First-principles data

Crystal  Symmetry  Functional  Remark  Formation energy from the elements [eV atom⁻¹]
LiNa₂CuTe₂  No. 187  PET-OMat-S (machine-learned potential)  -  -0.72
BaBC7  Amm2  PET-OMAD-S (machine-learned potential)  -  -0.17
Rb₃PbMn₂F₉  No. 123  PBE+U  -  -2.90
Y₃LaO₆  No. 146  PBEsol  doubtful: it includes the strain energy of another functional's geometry  -3.60
ordered Na₀.₅Li₀.₅Fe₂O₃  No. 164  PBE  -  -1.28
NbPt₂  No. 71  MACE-MPA-0 (machine-learned potential)  -  -0.71
Li₂HfVO₄  No. 123  PBE  doubtful: it includes the strain energy of another functional's geometry  -2.43
Sn₂ScIn  No. 225  PET-OMAD-S (machine-learned potential)  -  -0.11
Li₃As₂SbO₆  No. 12  r2SCAN  doubtful: it includes the strain energy of another functional's geometry  -1.30
Ge₂Sc₂Te₅  No. 160  LDA  -  -0.72
Cd3S3O10  P21  MACE-MPA-0+D3(BJ) (machine-learned potential)  -  -1.49
ordered InP₀.₅As₀.₂₅Sb₀.₂₅  No. 115  PBE+D4  -  -0.13
TlGaSSe  No. 156  PET-OMat-S (machine-learned potential)  doubtful: it includes the strain energy of another functional's geometry  -0.32
Hg₆SeTe₅  No. 164  PET-MAD-S 1.6 (machine-learned potential)  -  -0.07
TaNbO₅  No. 10  PBE  doubtful: it includes the strain energy of another functional's geometry  -2.71
ScLaO3  R3c  PBE  -  -3.52